Q: What does DFT (r2SCAN) give for LaYIrGe₂ in C2/m, no. 12?
A: The states at the Fermi level is 0.51 per eV per atom.

Q: What does DFT (r2SCAN) give for ZrSiSb in P4/nmm?
A: The elastic constant (C11) is 202 GPa, the elastic constant (C12) is 60.2 GPa, the elastic constant (C13) is 66.0 GPa, the elastic constant (C33) is 223 GPa, the elastic constant (C44) is 94.9 GPa and the elastic constant (C66) is 111 GPa.

Q: What does DFT (r2SCAN) give for Ta₇Fe₃B₈ in P6/mmm, no. 191?
A: The net moment is 0.11 μB/atom.

Q: What does hybrid DFT (HSE06) give for SrCaZnF₆ in P3̄1c, no. 163?
A: The computed band gap is 7.79 eV.

Q: What does DFT (r2SCAN) give for BiInO₄ in P2/c, no. 13?
A: The elastic constant (C44) is 51.1 GPa, the elastic constant (C55) is 69.7 GPa, the elastic constant (C66) is 82.6 GPa, the elastic constant (C15) is 3.9 GPa, the elastic constant (C25) is -1.2 GPa and the elastic constant (C35) is 13.2 GPa.

Task: estimate the DFT (r2SCAN) result for Ba₂Zn₃AlSn₄ in P4̄m2, no. 115.
Answer: volume 26.0 Å³/atom

Task: estimate the DFT (r2SCAN) result for Sc₂MnSi₂ in C2/m, no. 12.
Answer: electrons per atom (filled shells, Sc 3d) 1.9, band centre from the Fermi level (filled shells, Sc 3d) -1.99 eV, electrons per atom (filled shells, Mn 3d) 5.8, band centre from the Fermi level (filled shells, Mn 3d) -2.77 eV, electrons per atom (filled shells, Si 3p) 3.3 and band centre from the Fermi level (filled shells, Si 3p) -3.20 eV

Task: estimate the r2SCAN+rVV10 result for Sr₂SnGeN in P2₁/m, no. 11.
Answer: absorption of a small sphere in water (400 to 700 nm) 12 μm²/μm³ and absorption of a small sphere in water (700 to 1350 nm) 4.3 μm²/μm³